DFT results

Q: What does rev-vdW-DF2 give for substitutional Ti on the Mo site with an adjacent H adatom in freestanding single-layer 2H-MoS2 (remark: the same atoms are lower as another defect; not checked against measurements)?
A: The formation energy when neutral (from hcp Ti, H2 gas and bcc Mo) is 0.12 eV.

Task: estimate the HSE result for NbSn2 (Fddd) (r2SCAN structure, axes a < b < c).
Answer: ballistic conductance per unit area across the (001) plane 0.287 ×10¹⁵ S/m², ballistic conductance per unit area across the (100) plane 0.342 ×10¹⁵ S/m², ballistic conductance per unit area across the (010) plane 0.390 ×10¹⁵ S/m², ballistic conductance per unit area across the (110) plane 0.364 ×10¹⁵ S/m², ballistic conductance per unit area across the (101) plane 0.340 ×10¹⁵ S/m² and ballistic conductance per unit area across the (011) plane 0.384 ×10¹⁵ S/m²

Task: estimate the ωB97M(2)//PBE0-D3(BJ) result for the gas-phase reaction V(NtBu)(NEt2)3 → V(NtBu)(NEt2)2 + NEt2 (remark: not checked against measurements; far from the other functionals).
Answer: ΔH_diss(298 K) of the bond 321.1 kJ/mol

Task: estimate the r²SCAN result for H on an interstitial site at the deformation-type I2 stacking fault on (0001) in hexagonal ruthenium (P6_3/mmc, no. 194).
Answer: Bader charge of H at the lowest-energy site in the fault -0.21 e, nearest-neighbour distance of H at the lowest-energy site in the fault 1.957 angstrom, Bader charge of H far from the fault -0.23 e, shortest interatomic distance to H at a site far from the fault 1.931 angstrom and relaxation volume far from the fault 2.2 Å^3

Task: estimate the PBE0-D3(BJ)/SMD//B3LYP-D4 result for the aqueous reaction H3PO4 + Y(OH)2(OSi(OH)3)(H2O) → Y(OH)2(OP(O)(OH)2)(H2O) + Si(OH)4 (undissociated molecules at 1 mol/L in pure water, no explicit solvent) (remark: checked against only a few measurements).
Answer: reaction Gibbs energy ΔrG at 25 °C -53.5 kJ/mol

Task: estimate the r²SCAN result for an In atom (bonded to 5 O; to 6 O without the defect; 2.29 Å from the defect) at an O vacancy (charge +2; the missing O was bonded to 3 In and 1 Zn; nearest metals In at 2.1 Å, Zn at 2.1 Å, In at 2.3 Å, In at 2.7 Å and In at 3.3 Å) in a-InGaZnO (In:Ga:Zn = 2:1:2) (remark: such values missed their lab check, which had only other elements; a learned potential made the glass; the sign means little, as η is near 1).
Answer: C_Q(¹¹⁵In) 123 MHz and electric field gradient asymmetry parameter 1

Task: estimate the LAK on r2SCAN geometries result for a Ga atom (bonded to 5 O; 3.64 Å from the defect) at interstitial H (charge -1; as a hydroxyl; nearest metals Zn at 2.5 Å, In at 2.7 Å, In at 2.7 Å, In at 2.9 Å and Ga at 3.1 Å) in a-InGaZnO (In:Ga:Zn = 4:2:3) (remark: such values missed their lab check; a learned potential made the glass; it may ionize in a larger cell; metals trap two of the electrons, and in HSE06 such forms are almost never as stable as charge +1; the sign means little, as η is near 1).
Answer: C_Q(⁷¹Ga) -11.5 MHz

Q: What does rev-vdW-DF2 on r2SCAN+rVV10 geometries give for the reaction Si-O + H2O → Si-OH + H-O of one molecule with one Si-O bond in organosilicate glass (SiCOH) with one methyl group to each Si (modelled as Si22C22O33H66) (at one 1.65 Å bond picked for a low transition state and for a low product, with the attacked Si bonded to 3 O and 1 C, and the leaving O to 2 Si at an angle of 128° to the bond) (remark: barely checked against measurements; the glass is a bond-switching model; probably about 0.2 eV too low, to judge by coupled cluster on molecules)?
A: The transition-state energy relative to the gas-phase molecule and pristine glass is 0.97 eV and the E_act with respect to the molecule's most favorable state next to the bond is 1.34 eV.

Q: What does GGA-PBEsol give for polar orthorhombic HfO2 (space group Pca2_1) with 12.5% of the cations replaced by Lu and 12.5% by Nb (stress-free, Hf24Lu4Nb4O64 SQS supercell, one configuration) (remark: not checked against measurements)?
A: The VRH bulk modulus is 204 GPa and the Hill shear modulus, GH is 106 GPa.

Q: What does LAK on r2SCAN geometries give for an O atom (bonded to 3 In and 1 Zn at 2.09 to 2.21 Å) in a-InGaZnO (In:Ga:Zn = 10:1:1) (non-defective cell, melt-quench realization 1) (remark: such values missed their lab check; a learned potential made the glass)?
A: The ¹⁷O C_Q is 1.97 MHz.

Task: estimate the PBE0-D3(BJ)//ωB97X-D3(BJ) result for the gas-phase dissociative electron attachment e⁻ + YH2(NH2) → YH2⁻ + NH2 (remark: not checked against measurements).
Answer: 0 K thermochemical limit for the reaction 3.47 eV

Task: estimate the rev-vdW-DF2 result for *AlHCl → *AlCl + *H over Cu(111) (remark: this method puts whole depositions too far uphill).
Answer: energy change of the surface reaction, each species adsorbed on its own -0.25 eV

Task: estimate the RPBE//rev-vdW-DF2 result for Mo(C6H6)(a) → Mo(a) + C6H6(a) on the (110) face of molybdenum.
Answer: activation barrier relative to the adsorbed reactant 0.30 eV

Task: estimate the r2SCAN+rVV10 result for the reaction SiCl2(g) + H* → SiHCl2* (insertion in a surface bond) at a surface Ge atom next to Ge on Si(001)-(2×1)-H surface (in-plane supercell area 2.36 nm²) (remark: not checked against measurements).
Answer: activation energy with respect to the adsorbed reactant 0.58 eV, ΔE‡ measured from the infinitely separated reactants -0.05 eV, reverse activation energy 2.12 eV and overall energy barrier (largest rise from any state to a later one) 0.58 eV

Q: What does r2SCAN+rVV10 give for co-substituted Si_Al–C_N pair at the 180° (10-10) DW in wurtzite-phase AlN (IDB* zigzag inversion boundary, net charge 0 on the defect, crystal coordinates (0.333, 0.667, 0) and (-0.333, 0.333, 0) in the non-polar parent cell, defect density on the wall 1 per 93 Å², wall moving as a whole flat front) (remark: not checked against measurements)?
A: The overall migration barrier of the domain wall past the defect in the easier direction is 3.414 eV, the ΔE_barrier for the DW to pass the defect, overall, harder direction is 3.468 eV and the total barrier to moving the same area of domain wall with no defect present is 3.109 eV.

Q: What does LAK on r2SCAN geometries give for an O atom (bonded to 1 Ga and 2 Zn at 1.83 to 1.94 Å) in amorphous In-Ga-Zn oxide (In:Ga:Zn = 1:2:1) (defect-free, quenched sample 4) (remark: such values missed their lab check; a learned potential made the glass)?
A: The ¹⁷O C_Q is 4.58 MHz.

Q: What does PBEsol + Landauer transport give for the (10-14)[1-210] symmetric tilt grain boundary in AlB2-type TiB2 (remark: the same calculation in r2SCAN missed its lab check on pure metals' clean boundaries)?
A: The ASR (area-specific resistance) is 5.52 fΩ m², the ⟨R⟩, average electron reflection probability is 62.2 % and the Landauer conductance per unit area is 0.1126 ×10¹⁵ S/m².

Q: What does rev-vdW-DF2 give for the reaction SiBr4* → SiBr3* + Br* on Si-terminated ZrSi2(021) (axes c < a < b)?
A: The d(Si–Br) at the transition state for the bond being cleaved is 2.45 angstrom, the magnitude of the imaginary vibrational wavenumber at the saddle point, slab kept rigid is 36 1/cm, the q_Bader(ads) at the TS is -0.38 e and the ZPE correction to the forward barrier is -0.02 eV.

Task: estimate the PBEsol on r2SCAN geometries result for Ag migration by the vacancy mechanism in WC (P-6m2) (on C's site, paired with a vacancy of C) (remark: not checked against measurements; the host rearranges differently round the pair and the lone vacancy).
Answer: vacancy–solute binding energy, positive for attraction 0.71 eV

Task: estimate the r²SCAN result for a Ga atom (bonded to 4 O; 3.31 Å from the defect) at an O vacancy (charge +2; the missing O was bonded to 2 Ga and 1 Zn; nearest metals Zn at 2.0 Å, Ga at 2.2 Å, Ga at 2.3 Å, Ga at 2.5 Å and Ga at 3.3 Å) in a-InGaZnO (In:Ga:Zn = 2:1:1) (remark: not checked against measurements; a learned potential made the glass; without the cell's charged background, about 0.2 eV higher per unit of positive charge; with the core hole its sign may differ).
Answer: initial-state chemical shift of the Ga 1s binding energy from its mean in the defect-free film -0.07 eV and initial-state Ga 1s core-level binding energy shift relative to the same atom in the defect-free structure 0.06 eV

Q: What does HSE give for W_Si in 4H-silicon carbide (4H polytype, charge +1, spin 1/2, on the quasi-cubic site of Si, about Cs symmetry, nucleus: Si with 4 C at 1.87 to 1.88 Å, 3.14 Å from the atom with the most spin, mean of 2 alike) (remark: the isotropic part lacks core polarization)?
A: The smallest-magnitude principal value of the ²⁹Si hyperfine tensor is -51.5 MHz, the ²⁹Si A-tensor principal component of second-largest magnitude is -51.7 MHz and the ²⁹Si A-tensor eigenvalue of greatest magnitude is -63.2 MHz.

Q: What does LDA give for antipolar orthorhombic (Pbca) HfO2 (clamped to the polar phase's (001) plane at -2% biaxial strain, in its own lowest orientation) (remark: not checked against measurements)?
A: The total energy difference with respect to the Pca2_1 ferroelectric film is -49.6 meV per formula unit.

Q: What does r2SCAN+SOC give for orthorhombic LiSr2Ge3 (Pnnm, no. 58) (r²SCAN meta-GGA geometry, axes labelled b, a, c from longest to shortest)?
A: The a-axis ρ₀λ figure of merit in the constant-mean-free-path approximation is 81.3 ×10⁻¹⁶ Ω m², the ρ₀λ product along b (constant mean free path approximation) is 1270 ×10⁻¹⁶ Ω m², the ρ₀λ product along c (constant mean free path approximation) is 20.6 ×10⁻¹⁶ Ω m² and the ratio λ/⟨σ⟩ of mean free path to direction-averaged conductivity (constant λ) is 48.6 ×10⁻¹⁶ Ω m².

Q: What does LAK ΔSCF on r2SCAN geometries give for an O atom (of a hydroxyl; neighbours Ga at 1.89 Å (which has 4 O), In at 2.28 Å (6 O); H at 0.971 Å; 0.97 Å from the defect) at an O vacancy holding two H (charge +2; as one H on metal and a hydroxyl; the missing O was bonded to 1 In and 2 Ga; nearest metals Ga at 1.8 Å, Ga at 1.9 Å, In at 2.4 Å, Ga at 3.4 Å and In at 3.8 Å) in In-Ga-O in the amorphous phase (In:Ga at. ratio 1:1) (remark: a learned potential made the glass; without the cell's charged background, about 0.2 eV higher per unit of positive charge)?
A: The XPS chemical shift ΔEb of the O 1s level relative to its mean in the defect-free film is 1.54 eV.